Computed values

As1 Sb1 Si1 Zn1 (I212121)
functional: PBEsol+U
transverse elastic wave velocity in the polycrystal: 2.679 km/s
elastic-constant Debye temperature T_D: 307.1 K

CdHgZn6Te7Se (Cm)
functional: MACE-MPA-0 (machine-learned potential)
transverse elastic wave velocity in the polycrystal: 1.805 km/s
elastic-constant Debye temperature T_D: 192.1 K

Cd2Zn2Hg2S5Te (P1)
functional: Stillinger-Weber (force field)
transverse elastic wave velocity in the polycrystal: 2.278 km/s
elastic-constant Debye temperature T_D: 260.7 K

Bi1 La6 Li6 Sb7 (R3)
functional: MACE-MPA-0 (machine-learned potential)
transverse elastic wave velocity in the polycrystal: 2.082 km/s
elastic-constant Debye temperature T_D: 231.6 K

Co4 Cu1 Hf8 Rh3 (I4/mmm)
functional: PET-OMat-S (machine-learned potential)
transverse elastic wave velocity in the polycrystal: 1.711 km/s
elastic-constant Debye temperature T_D: 226.0 K

Co2 Fe6 Mn6 Ni1 (Cm)
functional: MEAM (force field)
transverse elastic wave velocity in the polycrystal: 2.535 km/s
elastic-constant Debye temperature T_D: 372.6 K

Co1 Fe1 Ni3 (I4mm)
functional: GGA-PBEsol
transverse elastic wave velocity in the polycrystal: 3.276 km/s
elastic-constant Debye temperature T_D: 497.3 K

Cd4S2TeSe (I-4)
functional: Stillinger-Weber (force field)
transverse elastic wave velocity in the polycrystal: 2.422 km/s
elastic-constant Debye temperature T_D: 264.9 K